[harmonic transition-state theory on RPBE//rev-vdW-DF2] the reaction Mo(CH3)Cl4* + H* → MoCl4* + CH4* on Mo(321) (remark: the barrier may be far too high, as the path may not begin at the reactant's lowest pose): lg(kf/s⁻¹) at 200 °C, site-normalised, unit coverages = -3.3, lg(kf/s⁻¹) at 300 °C, site-normalised, unit coverages = -0.5, lg(kf/s⁻¹) at 400 °C, site-normalised, unit coverages = 1.4, log10 of the reverse rate constant in s⁻¹ at 300 °C, per site at unit coverages = -3.1
[harmonic transition-state theory on optB88-vdW//rev-vdW-DF2] reaction Ru(cyclo[CH2CHCHCHCHCH])(PhEt)* → Ru(PhEt)* + cyclo[CH2CHCHCHCHCH]* on Ru(0001), PhEt: ethylbenzene (remark: the same calculation in rev-vdW-DF2 missed its lab check on barriers; the saddle has no imaginary mode on a rigid slab; the barrier may be far too high, as the path may not begin at the reactant's lowest pose; DFT didn't follow the whole path): log10 of the forward rate constant in s⁻¹ at 200 °C = 2.5, log10 of the forward rate constant in s⁻¹ at 300 °C = 4.3, log10 of the forward rate constant in s⁻¹ at 400 °C = 5.6, log10 of the reverse rate constant in s⁻¹ at 300 °C, per site at unit coverages = -4.6
[harmonic transition-state theory on optB88-vdW//rev-vdW-DF2] ring opening of adsorbed cyclo[C(CHC)CHCHCHCH] to CHCHCHCHCCHC* on Ir(111) (remark: the same calculation in rev-vdW-DF2 missed its lab check on barriers): log10 of the forward rate constant in s⁻¹ at 200 °C = 0.1, log10 of the forward rate constant in s⁻¹ at 300 °C = 2.4, log10 of the forward rate constant in s⁻¹ at 400 °C = 4.0, log10(k_rev/s⁻¹) at 300 °C = 3.0
[harmonic transition-state theory on r2SCAN+rVV10//rev-vdW-DF2] decomposition of adsorbed cyclo[CH2CH2CH2CHCH2CH2CHCH] to adsorbed 1,5-cyclooctadiene and adsorbed H on Rh(211), cod: 1,5-cyclooctadiene (remark: the same calculation in rev-vdW-DF2 missed its lab check on barriers; the slab's lower magnetic state isn't used): log10 of the forward rate constant in s⁻¹ at 200 °C = 10.9, log10 of the forward rate constant in s⁻¹ at 300 °C = 11.4, log10 of the forward rate constant in s⁻¹ at 400 °C = 11.7, log10 of the reverse rate constant in s⁻¹ at 300 °C, per site at unit coverages = 5.9